Calculated properties

Within PBEsol, BeS (Fm-3m) is found to have a calculated minimum vertical band gap of 4.275 eV. ZrTi2Ag3Zn3In3 (No. 35) was studied in MACE-MPA-0 (machine-learned potential), where its VRH shear modulus G equals 29.11 GPa, its E_VRH equals 78.15 GPa, its maximum phonon frequency at Γ (simulation cell) equals 183.9 cm-1, its E_mix (ref. TiAgZnIn and ZrAgZnIn, both P4mm) equals 4.199 meV/atom, its ν_VRH equals 0.342 and its polycrystalline longitudinal sound velocity equals 3.901 km s⁻¹.